First-principles data

Crystal & Case & Functional & Remark & Barrier height from the adsorbed reactant to the transition state [eV] & Energy of the activated complex relative to the reactant in the gas phase [eV] & Transition-state destabilisation relative to the clean surface, both energies referenced to the gas (positive = less stable) [eV] \\
\hline
the reaction Ru(EtCp)(dmpd)* → Ru(CH3C(CH)CHC(CH2)CH3)(EtCp)* + H* on Ru(10-15) precovered with 11.8 H per nm² & 1.69 nm² cell, dmpd: 2,4-dimethylpentadienyl & optB88-vdW//rev-vdW-DF2 & the same calculation in rev-vdW-DF2 missed its lab check on clean surfaces' barriers & 0.38 & -2.38 & 1.41 \\